Compound; System; Theory; Remark; Wall energy (negative if stripes are preferred) [meV/Å]; Peak polar displacement between the walls as a share of the uniform layer's
uncharged 180° domain wall in a CuInP2S6-type monolayer of CuBiP2S6; started between two rows of mobile ions, two walls per 2 cells; r2SCAN+rVV10; "not checked against measurements; the wall may be at a saddle, and functionals differ widely"; 0.51; 0.98
uncharged 180° domain wall in the SnS-prototype SnGeTe2 monolayer with germanium and tellurium above and tin and tellurium below; starting wall site a row with the metal on the upper side, wall density two per 6 cells; DFT-PBEsol; "not checked against measurements; the wall may be at a saddle, and functionals differ widely"; 16.25; 0.59